Computed values

Formula & Case & Functional & Remark & Activation barrier (from the adsorbed state) [eV] & Transition-state energy (relative to the separated reactants) [eV] & Reverse barrier (from the adsorbed products) [eV] & Overall barrier (largest rise from any state to a later one, desorption included) [eV] \\
\hline
alpha-cristobalite SiO2 (101) surface bearing 4.9 F per square nanometre & ligand transfer F* + Si(CH3)3(OCH3) → OCH3* + SiF(CH3)3, which hands OCH3 to a top Si atom (originally bonded to 3 O and 1 F), 1.63 nm² cell & ωB97M-V//r²SCAN+rVV10 with a CCSD(T) cluster correction & r2SCAN+rVV10 missed its lab check on barriers; a higher saddle may lie on the way & 1.23 & 0.76 & 1.37 & 1.23 \\